Simulation summary

formula & symmetry & case & method & remark & result \\
\hline
diamond-cubic Ge & Fd-3m & N on Ge's site next to a vacancy of Ge, at the measured lattice, charge -1 & DFT (r2SCAN) & the ground state's spin is unsure & mean Bader charge on 3 Ge atoms at 4.8 Å from the defect centre -0.02 e; Bader atomic charge at a single Ge site (distance to defect centre: 5.2 Å) -0.02 e; mean Bader charge on 2 Ge atoms at 6.0 Å from the defect centre -0.01 e; Bader atomic charge at a single Ge site (distance to defect centre: 6.1 Å) -0.02 e \\
α-aluminum oxide & - & carbon at the oxygen position, N↑ − N↓ equivalent to 1 μB at q = +3 and 0 μB at q = +2 & DFT (r2SCAN) & it has rearranged away from the named sites; such values missed their lab check & emission linewidth at 0 K for electron capture by the +3 charge state 0.85 eV \\